Within PBEsol+DMFT, a (110) film of MnAl4 (about 9 Å thick ({210} on the underlying cubic axes), with Ga for the outermost Al) is found to have a largest screened d-shell local moment in the paramagnetic phase of 2.039 Bohr magnetons and a maximum equal-time d-shell moment of 2.631 Bohr magnetons.